formula & symmetry & case & theory & result & expt. \\
\hline
MnNiPdO6 & P312 & - & r2SCAN+rVV10 & density ρ 5.575 g/cc; ⟨d$_{NN}$⟩ 1.893 Å; cell length a 4.999 Å; c lattice constant 4.350 Å; mean Pd–neighbor distance (6 nearest neighbors) 1.988 Å; mean Ni–neighbor distance (6 nearest neighbors) 1.877 Å & - \\
Hf3TaCN3 & Pmmm & - & DFT-r2SCAN & density ρ 13.86 g/cc; ⟨d$_{NN}$⟩ 2.254 Å; cell length a 3.197 Å; unit cell dimension b 4.518 Å; c lattice constant 6.390 Å; mean distance d$_{avg}$ of the 6 nearest atoms from the Ta site 2.252 Å & - \\
RbMgSb & P4/nmm & - & DFT-r2SCAN & density ρ 3.749 g/cc; ⟨d$_{NN}$⟩ 3.199 Å; cell length a 4.892 Å; c lattice constant 8.571 Å; mean distance d$_{avg}$ of the 13 nearest atoms from the Rb site 3.966 Å & - \\
beta-W & - & (110) in-plane biaxial strain of -2.4% & DFT-r2SCAN & density ρ 19.43 g/cc; ⟨d$_{NN}$⟩ 2.571 Å; minimum first-shell coordination distance d$_{min}$ of W 2.466 Å; maximum first-shell W–neighbour separation r$_{max}$ 3.127 Å; strain component in the direction normal to (110) 2.288 % & unstrained W (β (A15, Cr3Si type), Pm-3n): density = 19.1 g/cm³ (pycnometric) \\
Ta$_5$MoN$_6$ & P$\bar{6}$2m & - & DFT-r2SCAN & density ρ 14.09 g/cc; ⟨d$_{NN}$⟩ 2.211 Å; cell length a 5.074 Å; c lattice constant 5.734 Å; mean distance d$_{avg}$ of the 6 nearest atoms from the Ta site 2.216 Å & - \\
Sn5SiP6 & Cm & - & r2SCAN+D3(BJ) & density ρ 4.385 g/cc; ⟨d$_{NN}$⟩ 2.438 Å; cell length a 6.663 Å; unit cell dimension b 11.54 Å; c lattice constant 8.258 Å; angle β between the conventional lattice vectors a and c 105.6 ° & - \\
Zr$_2$As & P$\bar{6}$2m & - & DFT-r2SCAN & density ρ 7.162 g/cc; ⟨d$_{NN}$⟩ 2.787 Å; cell length a 7.337 Å; c lattice constant 3.840 Å; average first-shell bond length around the Zr site 3.072 Å & - \\
Ti$_5$Ag & Cmmm & - & DFT-r2SCAN & density ρ 5.600 g/cc; ⟨d$_{NN}$⟩ 2.843 Å; cell length a 4.133 Å; unit cell dimension b 12.18 Å; c lattice constant 4.090 Å; mean distance d$_{avg}$ of the 8 nearest atoms from the Ag site 2.909 Å & - \\
InNbO$_4$ & I4$_1$md & - & DFT-r2SCAN & density ρ 6.088 g/cc; ⟨d$_{NN}$⟩ 1.988 Å; cell length a 6.796 Å; c lattice constant 6.419 Å; mean distance d$_{avg}$ of the 6 nearest atoms from the In site 2.157 Å & - \\
TiCu3 & P4/mmm & - & DFT-PBEsol & density ρ 7.953 g/cc; ⟨d$_{NN}$⟩ 2.530 Å; cell length a 2.614 Å; c lattice constant 7.288 Å; mean distance d$_{avg}$ of the 12 nearest atoms from the Ti site 2.666 Å & - \\
CsAgI$_2$ & P4/nmm & - & DFT-r2SCAN & density ρ 4.740 g/cc; ⟨d$_{NN}$⟩ 3.119 Å; cell length a 5.664 Å; c lattice constant 10.80 Å; average first-shell bond length around the I site 2.973 Å & - \\
Zn2Sn2GeO8 & C2 & - & DFT-r2SCAN & density ρ 6.225 g/cc; ⟨d$_{NN}$⟩ 1.962 Å; cell length a 9.885 Å; unit cell dimension b 5.945 Å; c lattice constant 5.264 Å; angle β between the conventional lattice vectors a and c 101.2 ° & - \\
CsAgSi$_2$ & P4$_2$/mmc & - & DFT-r2SCAN & density ρ 2.521 g/cc; ⟨d$_{NN}$⟩ 2.656 Å; cell length a 6.779 Å; c lattice constant 8.514 Å; mean nearest-neighbor distance d$_{NN}$(Si) 2.068 Å & - \\
TlIn$_4$Br$_5$ & Immm & - & DFT-PBEsol & density ρ 5.128 g/cc; ⟨d$_{NN}$⟩ 3.246 Å; cell length a 4.603 Å; unit cell dimension b 6.508 Å; c lattice constant 22.99 Å; mean Br–neighbor distance (6 nearest neighbors) 3.253 Å & - \\
Zr$_3$NbN$_4$ & I4/mmm & - & DFT-r2SCAN & density ρ 7.488 g/cc; ⟨d$_{NN}$⟩ 2.265 Å; cell length a 4.544 Å; c lattice constant 9.076 Å; mean distance d$_{avg}$ of the 6 nearest atoms from the Zr site 2.270 Å & - \\
CsNaCdSe2 & I-4m2 & - & DFT-PBEsol & density ρ 4.765 g/cc; ⟨d$_{NN}$⟩ 2.964 Å; cell length a 4.521 Å; c lattice constant 14.54 Å; mean distance d$_{avg}$ of the 4 nearest atoms from the Se site 2.754 Å & - \\